DFT results

SiC (No. 186), substitutional Ni on the Si site at the Si-core vacancy-type Frank partial, 4H polytype, Burgers vector 1/4[0001], line along ⟨11-20⟩, fault plane (0001), lowest core structure found, one defect per 12.3 Å of line by HSE06 on r2SCAN geometries (remark: the same calculation in r2SCAN missed its lab check in Si; the clean core has a lower form, which was corrected for) → binding energy to the dislocation (positive if they attract, Fermi level 0.59 eV above the valence band) 3.00 eV, binding energy to the dislocation (positive if they attract, Fermi level 2.27 eV above the valence band) 2.35 eV